Formula; Symmetry; System; Functional; Result
TiNbWN3; P-6; neutral N vacancy, 36-atom cell; PBEsol; density of states within about 0.4 eV of the Fermi energy 0.221 states/eV per atom
Mg3Cd3S2Se4; P3m1; neutral Se interstitial, 36-atom cell; RS-DDH; "calculated widest band gap in the vicinity of the Fermi level 2.442 eV; calculated energy separation between the highest filled and lowest empty states 2.442 eV"